Computed values

V₂MoPt (space group P4/mmm) by r2SCAN -> electrons per atom (filled shells, V 3d) 3.8, band centre from the Fermi level (filled shells, V 3d) -1.99 eV, electrons per atom (filled shells, Mo 4d) 5.4, band centre from the Fermi level (filled shells, Mo 4d) -2.30 eV, electrons per atom (filled shells, Pt 5d) 8.8, band centre from the Fermi level (filled shells, Pt 5d) -4.39 eV
Cs₄RbCa₃Br₁₂ (space group Im3̄m) by r2SCAN+rVV10 -> volume 39.2 Å³/atom
K₂Co₃O₆ (space group C2) by r2SCAN + spin-orbit coupling -> magnetic anisotropy constant 0.36 MJ/m³, magnetic anisotropy energy 0.29 meV per magnetic atom
GdMn₂Ge₂ (space group I4/mmm) by r2SCAN -> absorption of a small sphere in water (400 to 700 nm) 12 μm²/μm³, absorption of a small sphere in water (700 to 1350 nm) 5.3 μm²/μm³
Cs₄KMg₃F₁₂ (space group Im3̄m) by r2SCAN -> magnetisation 0.035 T, spin polarisation at Fermi level -99 %
Cu₃(SeO₃)₂F₂ (space group C2/m) by HSE06 -> calculated least direct gap 3.73 eV
Mg₃Pd₂PtIn₃ (space group P6̄2m) by r2SCAN -> colour CIELAB (L*) 84, colour CIELAB (a*) 3, colour CIELAB (b*) 6, colour CIELAB (C*) 7
Pt₆Zn₅Ge (space group Immm) by r2SCAN -> field gradient Vzz (Ge) -3.26 ×10²¹ V/m², field gradient's asymmetry (Ge) 0.74, quadrupole coupling size (Ge) 15.4 MHz, highest NQR line (Ge) 2.45 MHz